Simulation summary

In3GaP4 (space group Cm), neutral In-on-Ga antisite, 32-atom cell by HSE06 -> theoretical energy gap between occupied and unoccupied states 1.527 eV
CdZnLi2P2 (space group P-4m2), lead-for-lithium substitution (4-fold site), Pb doping level: 12.5% by PBEsol -> theoretical energy gap between occupied and unoccupied states 0.000 eV
Ga4In2Se3S3 (space group Cm), silicon-for-gallium substitution (next to 1 In, 2 S and 1 Se), Si doping level: 25% by PBEsol+D3(BJ) -> theoretical energy gap between occupied and unoccupied states 0.000 eV
2H-WSe2, neutral tungsten vacancy, +2.4% biaxial strain in the (0001) plane, 24-atom supercell by optB88-vdW (remark: doubtful: the moment doesn't fit the electron count, so bands are partly filled on this k-mesh) -> theoretical energy gap between occupied and unoccupied states 0.000 eV